DFT results

Formula & System & Method & Remark & Result \\
\hline
bare β-Si3N4(0001) & surface N atom (bonded to 3 Si, and to Al of the adsorbate; level with the adsorbate-free surface's top heavy atom) beside intact adsorbed AlMe3, coverage 0.67 per nm² & r²SCAN on r²SCAN+rVV10 geometries & the surface is metastable, as it has a lower form; at best metastable, as a reacted form is lower & Bader charge of N (ground state) -2.38 e; Bader charge of N (with the core hole, counting its charge) -1.81 e \\
ionizing collision of an electron with a free YS molecule yielding Y + S⁺ + 2e & - & CCSD(T)//ωB97X-D3(BJ) & not checked against measurements; an atom's spin-orbit lowering may be too small & thermochemical threshold energy at 0 K 15.50 eV \\
gas-phase reaction AlEt3(thf) → AlEt3 + THF & thf: tetrahydrofuran & r²SCAN-D4//PBE0-D3(BJ) & this method missed its lab check & bond dissociation enthalpy at 298 K 97.3 kJ/mol \\
layered Ruddlesden-Popper perovskite Ca$_{4}$Zr$_{3}$O$_{10}$ & stress-free & DFT (PBEsol) & not checked against measurements; the Ruddlesden-Popper cell can't hold tilts that may lower it & energy relative to 3 perovskite CaZrO3 + 1 rock-salt CaO 245.7 meV per formula unit \\